Simulation summary

## a free-standing (101) film of 8 cation layers cut from polar orthorhombic (Pca21) ZrO2, polar axis c, with 1 NH3 taken up on each face per 37 Å² cell
r2SCAN+rVV10 results
remark: not checked against measurements; it may have no barrier to the lower form; only metastable
mean metal–NH2 distance for NH2 bonded to 1 metal atom at the negative polar face: 2.05 angstrom
mean Bader charge on NH2 bonded to 1 cation at the negative polar face: -0.57 e
mean bond length of oxygen with 2 cation neighbours on the negatively polarised face: 1.96 angstrom
average partial charge (Bader) of O with cation coordination number 2 at the negative polar surface: -1.23 e
mean bond length of oxygen with 3 cation neighbours on the negatively polarised face: 2.13 angstrom
average partial charge (Bader) of O with cation coordination number 3 at the negative polar surface: -1.33 e